Computed values

| compound | space group | system | functional | remark | result | experiment |
|---|---|---|---|---|---|---|
| Mo₃C₂P | R32 | +2% biaxial strain in the (0001) plane, other dimensions held | DFT (PBE) | - | DOS within ~0.2 eV of E_F 0.295 states/eV per atom; strain energy E_s 16.16 meV/atom; average in-plane stress (tensile positive) 11.14 GPa | - |
| CdCaCl4 | - | sheet | rSCAN | - | computed direct band gap 4.702 eV | - |
| Ga4P3As | Cm | -1.5% uniaxial strain along [010] | DFT (PBE) | - | longest P bond length in the first coordination shell 2.404 Å; avg. transverse strain ε_T 0.325 % | - |
| HfZr₃O₈ | P4̄2m | -1% biaxial strain in the (001) plane | HSE06@PBE | - | computed direct band gap 6.349 eV | - |
| W₃Ta₃PtAg | Pmmm | -2.25% biaxial strain in the (001) plane, other dimensions held | DFT (PBEsol) | - | DOS within ~0.2 eV of E_F 0.764 states/eV per atom; strain energy E_s 31.36 meV/atom; average in-plane stress (tensile positive) -14.48 GPa | - |
| RbGaCuAs2 | P-4m2 | - | DFT-LDA | - | volume 25.0 A^3/atom | - |
| Zn₂SSe | R3m | - | HSE06@PBE | - | computed direct band gap 2.359 eV | - |
| NbZr₂O₆ | I4/mmm | +3.6% biaxial strain in the (110) plane | PET-OMat-S (machine-learned potential) | - | volume 11.7 A^3/atom | - |
| YSc₂N₃ | I4/mmm | +2.4% biaxial strain in the (001) plane, other dimensions held | DFT (PBEsol) | - | strain energy E_s 18.83 meV/atom; average in-plane stress (tensile positive) 9.758 GPa | - |
| beta-quartz silica | - | +1% uniaxial strain along [0001] | PBE+D3(BJ) | doubtful | hole effective mass (harmonic mean over directions) 2.570 m_0 | - |
| Sn₂C | Imma | - | DFT (PBEsol) | - | volume 20.3 A^3/atom | - |
| LiGaSTe | R3m | - | MS2 | - | computed band gap 1.71 eV | - |
| GaAl₂BN₄ | P6̄m2 | at 3 GPa | HSE06+D3(BJ) | - | computed band gap 3.21 eV | - |
| phosphorus triiodide | - | atomically thin sheet | PW91 | - | computed band gap 2.04 eV | - |
| ZnO | F-43m | -1.5% biaxial strain in the (110) plane | WC | - | computed band gap 0.59 eV | unstrained ZnO (zinc blende, F-43m): band gap 3.27 eV |
| D03 triiron aluminide | - | on the lattice of Fe3Ga | DFT-LDA | - | magnetic moment 1.49 μB per atom | unstrained Fe3Al (Fm-3m): saturation moment per atom 1.3 μB |